Calculated properties

- tantalum boride (Ta3B2) (space group P4/mbm), Te_B center, 1 in 12: HSE06 hybrid DFT (remark: doubtful: it includes the strain energy of another functional's geometry) substitution energy 4.81 eV
- CoNi6Cu intermetallic (space group P4/mmm), Ag_Ni center (next to 4 Co and 8 Ni), 1 in 24: PET-OMat-S (machine-learned potential) substitution energy 1.29 eV
- orthorhombic lanthanum cuprate, Sr_La center, 1 in 8: HSE06 hybrid DFT (remark: doubtful: a missing or small moment may come from starting with too little spin, or none) substitution energy 2.40 eV
- As1 Bi1 Co1 O5 (space group P-1), Sn_Bi center, 1 in 4: GGA-PBEsol substitution energy -0.29 eV
- C54 titanium disilicide (space group Fddd), Pb_Si center, 1 in 24: BEEF-vdW (remark: doubtful: it includes the strain energy of another functional's geometry) substitution energy 2.80 eV
- Nb (space group P63/mmc), Ta substituting for Nb (16-fold site), 1 in 36: SevenNet-l3i5 (machine-learned potential) substitution energy 0.15 eV
- pyrite-type SiN2, Pt_Si center, 1 in 8: LAK (remark: doubtful: it includes the strain energy of another functional's geometry) substitution energy 4.17 eV
- perovskite KTO, Mg_K center, 1 in 8: DFT-LDA (remark: doubtful: it includes the strain energy of another functional's geometry) substitution energy 1.40 eV
- Bi1 Sc4 Se1 Te2 (space group P2/m), S_Se center, 1 in 4: GGA-PBEsol substitution energy -0.62 eV
- cubic CaSiO3 perovskite (space group Pm-3m), Lu substituting for Ca, 1 in 8: GGA-PBEsol substitution energy 2.44 eV
- Hf5S6Se4 (space group C2/m), I substituting for Se (site 1 of 2), 1 in 12: rVV10 substitution energy 0.16 eV
- PtCoO2 delafossite, Zn_Co center, 1 in 7: r2SCAN meta-GGA substitution energy 0.33 eV
- indium gallium aluminum phosphide (In3GaAl4P8) (space group P3m1), B_Al center (site 2 of 4), 1 in 12: PET-OMat-S (machine-learned potential) substitution energy 2.16 eV
- Ag1 B1 Hg2 S4 (space group Pmn2_1), Au_Hg center, 1 in 8: SevenNet-0 (machine-learned potential) substitution energy 0.20 eV
- indium gallium aluminum antimonide (InGaAl2Sb4) (space group Amm2), Zn_Ga center (site 2 of 2), 1 in 4: r2SCAN+SOC (remark: doubtful: it includes the strain energy of another functional's geometry) substitution energy 0.44 eV
- ZnAlPS (space group R3m), Ga substituting for Zn, 1 in 16: r2SCAN meta-GGA (remark: doubtful) substitution energy 1.83 eV